With r2SCAN + a Boltzmann size-effect model, we obtain for cubic Rh2As (Fm-3m) (single-crystalline, (110) top surface, in-plane current with I ⟂ [1-10], specularity parameter p = 0 at all surfaces) (remark: not checked against measurements; its bulk resistivity comes from a calculation that missed its lab check) a square-wire resistivity at 295 K (5 nm wide) of 25.4 μΩ cm, a square-wire resistivity at 295 K (10 nm wide) of 15.0 μΩ cm and a square-wire resistivity at 295 K (20 nm wide) of 9.60 μΩ cm.
Calculations on hexagonal AlB2 (aluminium diboride) (P6/mmm) ((10-11) single crystal, transport along [-12-10], fully diffuse surface scattering (p = 0)) with r2SCAN + a Boltzmann size-effect model (remark: not checked against measurements; its bulk resistivity comes from a calculation that missed its lab check) yield a square-wire resistivity at 295 K (5 nm wide) of 30.7 μΩ cm, a square-wire resistivity at 295 K (10 nm wide) of 17.4 μΩ cm and a square-wire resistivity at 295 K (20 nm wide) of 10.6 μΩ cm.
With r2SCAN + a Boltzmann size-effect model, we obtain for Ta3B2 (P4/mbm) ((111) top surface, current in that plane and perpendicular to [10-1], single crystal with fully diffuse surfaces) (remark: not checked against measurements; its bulk resistivity comes from a calculation that missed its lab check) a square-wire resistivity at 295 K (5 nm wide) of 48.3 μΩ cm, a square-wire resistivity at 295 K (10 nm wide) of 29.2 μΩ cm and a square-wire resistivity at 295 K (20 nm wide) of 19.5 μΩ cm.
With PBEsol + a Boltzmann size-effect model, we obtain for L12 Pt3Ag (Fuchs–Sondheimer p = 0, no grain-boundary scattering, averaged over orientations) (remark: not checked against measurements; its bulk resistivity comes from a calculation that missed its lab check) a square-wire resistivity at 295 K (5 nm wide) of 22.1 μΩ cm, a square-wire resistivity at 295 K (10 nm wide) of 15.0 μΩ cm, a square-wire resistivity at 295 K (20 nm wide) of 11.3 μΩ cm and a square-wire resistivity at 295 K (50 nm wide) of 8.99 μΩ cm.
With r2SCAN + a Boltzmann size-effect model, we obtain for V2GaC MAX phase ((10-11) single crystal, transport along [-12-10], fully diffuse surface scattering (p = 0)) (remark: not checked against measurements; its bulk resistivity comes from a calculation that missed its lab check) a square-wire resistivity at 295 K (5 nm wide) of 33.9 μΩ cm, a square-wire resistivity at 295 K (10 nm wide) of 25.4 μΩ cm and a square-wire resistivity at 295 K (20 nm wide) of 21.2 μΩ cm.
Calculations on Pd2Be (I4/mmm) ((111) top surface, current along [1-10], single crystal with fully diffuse surfaces) with r2SCAN + a Boltzmann size-effect model (remark: not checked against measurements; its bulk resistivity comes from a calculation that missed its lab check) yield a square-wire resistivity at 295 K (5 nm wide) of 21.5 μΩ cm, a square-wire resistivity at 295 K (10 nm wide) of 12.3 μΩ cm and a square-wire resistivity at 295 K (20 nm wide) of 7.58 μΩ cm.
With r2SCAN + a Boltzmann size-effect model, we obtain for Ca2MgPd2 (Immm) ((100) top surface, current along [010], single crystal with fully diffuse surfaces) (remark: not checked against measurements; its bulk resistivity comes from a calculation that missed its lab check) a square-wire resistivity at 295 K (5 nm wide) of 27.9 μΩ cm, a square-wire resistivity at 295 K (10 nm wide) of 17.7 μΩ cm and a square-wire resistivity at 295 K (20 nm wide) of 12.4 μΩ cm.
Calculations on purple gold (AuAl2) (Fuchs–Sondheimer p = 0, no grain-boundary scattering, averaged over orientations) with r2SCAN + a Boltzmann size-effect model (remark: not checked against measurements; its bulk resistivity comes from a calculation that missed its lab check) yield a square-wire resistivity at 295 K (5 nm wide) of 25.9 μΩ cm, a square-wire resistivity at 295 K (10 nm wide) of 15.9 μΩ cm, a square-wire resistivity at 295 K (20 nm wide) of 10.8 μΩ cm and a square-wire resistivity at 295 K (50 nm wide) of 7.77 μΩ cm.
With r2SCAN + a Boltzmann size-effect model, we obtain for trigonal NiCuSb2 (P-3m1) (single-crystalline, (10-10) top surface, in-plane current with I ⟂ [-12-10], specularity parameter p = 0 at all surfaces) (remark: not checked against measurements; its bulk resistivity comes from a calculation that missed its lab check) a square-wire resistivity at 295 K (5 nm wide) of 48.4 μΩ cm, a square-wire resistivity at 295 K (10 nm wide) of 31.4 μΩ cm and a square-wire resistivity at 295 K (20 nm wide) of 22.4 μΩ cm.
With r2SCAN + a Boltzmann size-effect model, we obtain for hexagonal tantalum diboride (single-crystalline, (11-20) top surface, in-plane current with I ⟂ [0001], specularity parameter p = 0 at all surfaces) (remark: not checked against measurements; its bulk resistivity comes from a calculation that missed its lab check) a square-wire resistivity at 295 K (5 nm wide) of 24.1 μΩ cm, a square-wire resistivity at 295 K (10 nm wide) of 17.7 μΩ cm and a square-wire resistivity at 295 K (20 nm wide) of 14.5 μΩ cm.
Calculations on B31 rhodium monosilicide (single-crystalline, (011) top surface, in-plane current with I ⟂ [100], specularity parameter p = 0 at all surfaces) with r2SCAN + a Boltzmann size-effect model (remark: not checked against measurements; its bulk resistivity comes from a calculation that missed its lab check) yield a square-wire resistivity at 295 K (5 nm wide) of 110 μΩ cm, a square-wire resistivity at 295 K (10 nm wide) of 84.6 μΩ cm and a square-wire resistivity at 295 K (20 nm wide) of 71.8 μΩ cm.
With r2SCAN + a Boltzmann size-effect model, we obtain for C49-titanium disilicide (single-crystalline, (100) top surface, in-plane current with I ⟂ [001], specularity parameter p = 0 at all surfaces) (remark: not checked against measurements; its bulk resistivity comes from a calculation that missed its lab check) a square-wire resistivity at 295 K (5 nm wide) of 136 μΩ cm, a square-wire resistivity at 295 K (10 nm wide) of 86.5 μΩ cm and a square-wire resistivity at 295 K (20 nm wide) of 61.2 μΩ cm.